Q: What does HISS give for beta-CrRbCl₃ (1 0 0) (C2/m) (6.0 Å film) (remark: not the ground state)?
A: The ionization energy is 5.85 eV.

Task: estimate the MGGAC result for MgCa₄Sr (1 0 1) (P4/mmm) (11.6 Å film).
Answer: density of states within about 0.2 eV of the Fermi energy 1.021 states/eV per atom